PBEsol run on rhombohedral HgO3Zn2 (#146), +3.6% biaxial strain parallel to (0001), zero out-of-plane strain finished: mean distance to the closest neighbouring atom = 2.050 Å, shortest Hg–neighbor distance in the first coordination shell = 2.244 Å, longest Hg–X distance (X = first-shell neighbor) = 2.322 Å